Computed values

Crystal  Symmetry  Functional  Formation energy [eV per atom]
CsLaSTe  R3m  GGA-PBEsol  -1.7